Calculated properties

crystal, symmetry, system, functional, ground-state Bader charge of B [e], change in B Bader charge relative to the perfect crystal [e]
BN, F-43m, "interstitial B, charge +3, atom: B with 4 N at 1.52 Å and 6 B at 1.96 Å, part of the defect", DFT (r2SCAN), 2.26, 0.07